Calculated properties

Compound, System, Functional, Remark, Areal density of contacts from the film's N to the electrode's Mo [per nm²], Shortest length of contacts from the film's N to the electrode's Mo [Å], Mean length of contacts from the film's N to the electrode's Mo [Å], Areal density of contacts from the film's O to the electrode's Mo [per nm²], Shortest length of contacts from the film's O to the electrode's Mo [Å], Mean length of contacts from the film's O to the electrode's Mo [Å]
ferroelectric o-phase (Pca21) HfO₂ (001) layer between two grounded Mo (110) contacts, "8 cation planes thick, bcc Mo strained to fit the film, abrupt single-domain model, polarization counted from cubic fluorite, with 1/2 N added for each outermost cation at its top interface, polarized away from the top interface, at the interface that the polarization points away from", r2SCAN+rVV10, not checked against measurements, 11.5, 2.01, 2.07, 19.1, 2.09, 2.22